compound; symmetry; method; result; observed
tetragonal Eu2CoAl4Ge2; I4/mmm, no. 139; DFT-r2SCAN; "EFG tensor eigenvalue V_zz for Eu 4.87 ×10²¹ V/m²; asymmetry parameter η of the Eu EFG tensor 0.00; Eu quadrupolar coupling constant C_Q (absolute value) 106 MHz; position of the highest-frequency peak in the europium NQR spectrum 31.9 MHz; EFG tensor eigenvalue V_zz for Co -0.43 ×10²¹ V/m²; asymmetry parameter η of the Co EFG tensor 0.00"; -
monoclinic tantalum pentoxide; C2, no. 5; GW (G₀W₀@r²SCAN); calculated band gap 4.0 eV; Ta2O5 (phase not stated): band gap = 4.0 eV (n-type)
Li3Tl2RhO6; C2/m; DFT-HSE06; "calculated E_g (direct) 2.02 eV; bandgap calculated with spin–orbit coupling (SOC) 1.72 eV; calculated lowest direct bandgap including spin-orbit interaction 2.02 eV"; -
orthorhombic RbGdMnS3; Cmcm, no. 63; r²SCAN+rVV10 shifted to the HSE06 gap; "refractive index at 589 nm for light polarized along a 2.34; n (E ∥ b, λ = 589 nm) 2.12; n (E ∥ c, λ = 589 nm) 2.37"; -
orthorhombic Nb2FeIr5; Amm2, no. 38; DFT-r2SCAN; magnetic moment 0.0 μB/atom; -
triclinic C14H9CuN6S; P-1, no. 2; r²SCAN+rVV10; "C45 5.5 GPa; C46 -6.7 GPa; C56 -3.2 GPa"; -
monoclinic NaMn3V4O12; C2/m, no. 12; DFT-r2SCAN; "Curie point 489 K; mean-field ordering temperature 692 K; Θ_CW 183 K; magnon bandwidth W 553 meV"; -
Ti2RhPdCu2Al2; P-4m2; DFT-r2SCAN; "mean net atomic charge of Ti from Bader analysis 1.44 e; mean net atomic charge of Rh from Bader analysis -2.26 e; mean net atomic charge of Pd from Bader analysis -1.99 e; mean net atomic charge of Cu from Bader analysis -0.80 e; mean net atomic charge of Al from Bader analysis 1.48 e"; -
tetragonal Zr6CoNi; I4/mmm, no. 139; DFT-r2SCAN; magnetic moment 0.1 μB/atom; -
Sc3Au2Sn3; P-62m; DFT-r2SCAN; E_form -0.7 eV atom⁻¹; -
orthorhombic Cr3O8; Pnnm, no. 58; r²SCAN+U; electron band mass 3.50 m_0; -
La3Ir2Al4; C2/m; DFT-r2SCAN; "5d orbital population per La atom (occupied states) 2.2; normalized first moment of the occupied La 5d projected density of states about E_F -2.19 eV; 4f orbital population per La atom (occupied states) 0.2; normalized first moment of the occupied La 4f projected density of states about E_F -1.67 eV; 5d orbital population per Ir atom (occupied states) 8.1; normalized first moment of the occupied Ir 5d projected density of states about E_F -2.90 eV"; -
Ca2ZnSbAs; P21/m; DFT-HSE06; "calculated E_g (direct) 1.30 eV; bandgap calculated with spin–orbit coupling (SOC) 0.84 eV; calculated lowest direct bandgap including spin-orbit interaction 1.26 eV"; -
tetragonal Rb2TlNbS4; I-4, no. 82; r²SCAN+rVV10 shifted to the HSE06 gap; "calculated absorption edge offset above E_g 0.29 eV; absorption threshold for vertical transitions at α = 10 μm⁻¹ 2.92 eV; absorption coefficient at 589 nm from direct transitions 0.00 per μm; theoretical maximum power conversion efficiency of a 0.5 μm thick solar cell from direct absorption 9.7 %"; -
orthorhombic NaCuCo2F8; Cmmm, no. 65; r²SCAN+U; "mean net atomic charge of Na from Bader analysis 0.90 e; mean net atomic charge of Cu from Bader analysis 1.64 e; mean net atomic charge of Co from Bader analysis 1.66 e; mean net atomic charge of F from Bader analysis -0.73 e"; -
Sr2AgAu3Al4; P-4m2; DFT-r2SCAN; "real relative permittivity (n² − k²) at 633 nm -10; Im(ε) at 633 nm 15"; -